Computed values

compound	symmetry	system	theory	remark	theoretical electronic band gap [eV]	experimental value
NaLiAs2F12	R-3m	at 1.5 GPa	DFT-PBEsol	-	4.7	-
GeBiSb$_{3}$Te$_{7}$	P3m1, #156	-1.5% biaxial strain in the (11-20) plane	HSE06@PBE	doubtful: the step to a band edge, which was taken from another method's bands, may not hold here	0.2	-
CoNiIn2	P4/mmm	-2.4% biaxial strain in the (001) plane	RPBE	-	0.0	-
Ca$_{2}$AuAs	Fm$\bar{3}$m, #225	+3% biaxial strain in the (110) plane	hybrid DFT (HSE06)	-	0.2	-
Cd2SeTe	P3m1	-	HSE06@PBE	-	0.8	-
InAlO$_{3}$	C2/m, #12	-	mBJ	-	4.0	-
PbSe	Cmcm, #63	-	HSE06@PBE	-	1.1	PbSe (phase not stated): band gap = 0.26 eV (298 K, direct, at L, optical absorption)
LiAgIn$_{2}$S$_{4}$	I$\bar{4}$, #82	on the lattice of LiAgIn2Se4	PBE0@PBE	-	2.7	-
SnS$_{2}$	I4/m, #87	-	HSE06@PBE	-	1.1	SnS2 (P-3m1): band gap = 2.22 eV (single crystal, n-type, grown by chlorine vapor transport)
Pb$_{2}$MgBr$_{6}$	P$\bar{3}$m1, #164	on the lattice of Ba2MgBr6	WC	-	2.6	-
InVO$_{4}$	I4$_{1}$/a, #88	on the lattice of YVO4	PBE+U	-	1.8	-
In$_{2}$GaAlSb$_{4}$	P$\bar{4}$m2, #115	-1.2% biaxial strain in the (001) plane	PBE0@PBE	-	1.5	-
Zn$_{4}$Bi$_{2}$S	P4/mmm, #123	-	DFT (r2SCAN)	-	0.0	-
Zr$_{4}$S$_{2}$Se$_{3}$Te$_{3}$	P3m1, #156	-	hybrid DFT (HSE06)	-	0.2	-
Li$_{3}$TlTe$_{3}$	Pm$\bar{3}$m, #221	-	DFT-PBE	-	0.0	-
CdGeSe$_{2}$	P4mm, #99	-	DFT (LDA)	-	0.0	-
ZrTi$_{2}$N$_{3}$	C2/m, #12	Immm order	DFT-PBEsol	-	0.0	-
ScAlO3	R3c	-	GW (G0W0 from PBE)	-	7.3	-
Al$_{3}$B$_{3}$N$_{4}$P$_{2}$	P3m1, #156	-	optB88-vdW	-	0.0	-
Sc$_{3}$Zn$_{2}$CdGa$_{3}$O$_{12}$	Cm, #8	-1% uniaxial strain along [010]	AM05	-	2.3	-
MoRu$_{2}$Co	P$\bar{6}$m2, #187	-	LAK	-	0.0	-
Pb$_{4}$Cd$_{4}$S$_{7}$Se	Cm, #8	-	revTPSS	-	1.4	-
InAlN$_{2}$	P3m1, #156	-	HSE06@PBE	-	2.1	Al0.5In0.5N (alloy, wurtzite, P63mc): optical gap = 2.56 eV (film, sputtered on sapphire, degenerate n-type 10^20-10^21 cm-3, Burstein-Moss shifted)
Bi2Te3	R-3m	-	PBE0	-	1.1	band gap = 0.14 eV (300 K, optical absorption)
zinc-blende GaAs	-	-2.4% biaxial strain in the (001) plane, other dimensions held	GW (G0W0 from PBE)	-	1.0	unstrained GaAs (sphalerite, F-43m): band gap = 1.43 eV (at Γ)
W$_{2}$SSe$_{3}$	P$\bar{6}$m2, #187	P-6m2 order with 15% unlike pairs	HSE06@PBE	-	1.1	-
BeFeNi$_{2}$	P4/mmm, #123	+1.5% biaxial strain in the (001) plane	DFT-PBE	-	0.0	-
HfTa3Se5O3	Pmm2	-	DFT-PBE	-	0.0	-
Pb$_{2}$SnTiO$_{6}$	P4mm, #99	started as P4mm	GW (G0W0 from PBE)	-	3.7	-
ScNbPS2	R3m	-0.5% biaxial strain in the (0001) plane	PBE+D3(BJ)	-	0.0	-
Ba3HfTi2O9	P4mm	-3.6% biaxial strain in the (001) plane, other dimensions held	DFT-PBE	-	1.9	-
Al2BAs3	P3m1	-	HSE06@PBE	-	0.9	-